According to DD-PBE0 on HSE06 geometries, a pair made of O-site F and Hf-site Sr in ZrHfO4 (space group Pc) (polar orthorhombic phase, Hf and Zr in alternate (001) planes, charge 0, spin 1/2, on the O site with 2 Hf and 1 Zr at a mean 2.11 Å, about C1 symmetry, nucleus: Hf with 7 O at 2.01 to 2.25 Å, 2.19 Å from the atom with the most spin) (remark: this charge is never the stable one; the defect's images may have set the spin's place; the isotropic part lacks core polarization) has a ¹⁷⁷Hf isotropic hyperfine parameter a_iso of -23.0 MHz and a ¹⁷⁷Hf dipolar HFC A_dip (A∥ = A_iso + 2A_dip) of -0.71 MHz.
According to HSE, an N vacancy with added H near the Al2O3/GaN(0001) interface (d = 4.1 Å into GaN, interface 1: Ga-polar GaN(0001)/Al2O3) (remark: one site in one model; not checked against measurements) has a binding energy (bound if positive) versus interstitial H at a depth of 5.1 Å in GaN, Fermi energy at the CBM of GaN of 1.60 eV.
At the r2SCAN+rVV10 level, polar orthorhombic (Pca21) ZrO2 with Gd on 12.5% of the cation sites and compensating vacancies on 3.12% of the O sites (biaxially strained (+2%) (001) film, single Zr28Gd4O62 SQS, coherent polarization reversal through the tetragonal structure) (remark: not checked against measurements; a more distorted form of the stress-free polar phase is lower; the tetragonal structure is distorted; the reversed state isn't stable) shows an Eb to reach the tetragonal phase of 9.0 meV per formula unit.
At the HSE level, Re on Ga's site in InGaZnO4 (space group P2/m) (Ga and Zn ordered in rows, charge +1, spin 3/2, about C1 symmetry, nucleus: In with 6 O at 2.13 to 2.25 Å, 3.7 Å from the atom with the most spin) (remark: the sign means little, as η is near 1) shows a NQCC of ¹¹⁵In of -167 MHz and a quadrupolar asymmetry parameter ηQ of 0.96.
According to PBEsol on rescaled r2SCAN geometries, (111) cleavage through a layer of interstitial Fe in Si (space group Fd-3m) (1.95 Fe atoms/nm² (1 per 4 primitive surface cells), charge-neutral supercell, cleaved between atomic layers 2.36 Å apart) (remark: not checked against measurements) has a change in the work of rigid separation from the pure host value, per iron atom of -0.53 eV, a critical stress σc for rigid cleavage, estimated at the r²SCAN peak-stress opening of 19.8 GPa and an estimated change in peak cohesive stress (σ_max − σ_max,pure)/σ_max,pure at the r2SCAN peak-traction opening of -7.5 %.
At the r2SCAN on r2SCAN+rVV10 geometries level, an N atom (in NH; bonded to H, and to O of the surface; accepting an H bond from O) of reacted atomic N (turned into NH (with H from the slab, on O)) on α-cristobalite SiO2(101) surface with 4.9 single silanol groups per nm² (surface concentration Γ = 0.61 nm⁻²) (remark: other products may be lower; less sure, as electrons probably drifted into a level that the hole pulls down) shows a Bader charge on N in the core-hole state, including the charge of the hole of -0.42 e, a N atomic spin moment (core-hole state) of 0.26 Bohr magnetons and an increase in the adsorbate's Bader electron population with the core hole (an overestimate of the charge transfer) of 0.88.
At the r2SCAN-D4/SMD//B3LYP-D4 level, the aqueous cleavage of the Si-N bond of Si(OPO(OH)2)(OH)2-NHSiH3 (a cluster model of nitride in phosphoric acid) by H2F3⁻ (3 additional explicit H₂O, etchant at 1 mol L⁻¹, associative reaction path) (remark: this method missed its lab check) shows a Gibbs energy change ΔG for forming the prereaction complex from the separated reactants at 25 °C of -34.2 kJ/mol, a G_rel of the Si–F bond-forming, H-transfer transition state TS1 (25 °C, zero at separated reactants) of -11.6 kJ/mol, a Gibbs free energy change for forming the intermediate adduct from the separated reactants at 25 °C of -59.9 kJ/mol, a Gibbs energy at 25 °C of the second transition state, where the silicon–nitrogen bond breaks, referenced to infinitely separated reactants of -58.3 kJ/mol and a Gibbs free energy change from the separated reactants to the product complex at 25 °C of -104.0 kJ/mol.
According to ωB97M-V/SMD//B3LYP-D4, the wet-etch step cleaving the Ge-H bond of Ge(SiH3)3-H (SiGe cluster model) with HF and H3O⁺ in water (microsolvated by 3 additional H2O, c(preassociated etchant) = 1 mol/L, direct path without an adduct) (remark: this method missed its lab check; ωB97M-V's barriers for Ge and SiGe are far above those from measured etch rates) has a gas-phase electronic contribution to the activation free energy at 25 °C of 62.7 kJ/mol, an implicit solvation term in ΔG‡ (25 °C) of 25.1 kJ/mol, a ZPE part of the Gibbs barrier (25 °C) of 1.4 kJ/mol, a thermal enthalpy contribution to the Gibbs free energy of activation at 25 °C of 2.6 kJ/mol and an activation entropy term −TΔS‡ at 25 °C of 49.5 kJ/mol.